1. perovskite CaTiO3 with 2 Ba for Ca and 2 Hf for Ti in 8 formula units, one quasi-random cell, stress-free, space group Cc, pseudocubic axes a ≤ b ≤ c: PBEsol on r2SCAN+rVV10 geometries (remark: not checked against measurements) average BEC of Ti along a 6.21 e, average Born dynamical charge of Ti along b 6.21 e, average dynamical effective charge of titanium in the c direction 5.50 e, average BEC of Hf along a 6.28 e, average Born dynamical charge of Hf along b 6.28 e, average dynamical effective charge of hafnium in the c direction 5.65 e
2. a (110) superlattice of perovskite BaTiO3 and BaZrO3, 1 and 1 cation planes in turn, stress-free, space group P4mm, pseudocubic axes a ≤ b: PBEsol on r2SCAN+rVV10 geometries (remark: not checked against measurements) average BEC of Ti along a 6.25 e, average Born dynamical charge of Ti along b 6.25 e, average dynamical effective charge of titanium in the c direction 4.85 e, average BEC of O along a -3.05 e, average Born dynamical charge of O along b -3.05 e, average dynamical effective charge of oxygen in the c direction -2.75 e